Task: estimate the PBEsol result for Y3ZnGa2 [I4/mmm, no. 139] (+3% biaxial strain in the (001) plane).
Answer: DOS within ~0.4 eV of EF 0.627 states/eV per atom, elastic strain energy 11.77 meV per atom and mean biaxial stress (tension positive) 2.987 GPa